[HSE06] an O vacancy holding one H in amorphous In-Ti oxide (In:Ti = 5:1), 11 sampled sites that can trap electrons, Fermi level at the conduction band minimum (remark: a learned potential made the glass; not checked against measurements; single trapped electrons weren't searched, and may be lower in hybrids): percentage of sites whose stable charge state is +1 = 100 %